{"compound": "CuSiSO2", "space_group": "Pmc21", "method": "PBEsol+D3(BJ)", "remark": "doubtful: it includes the strain energy of another functional's geometry", "energy of mixing from CuSiO3 and CuSiS3 in the Pmma structure [meV/atom]": 5.164}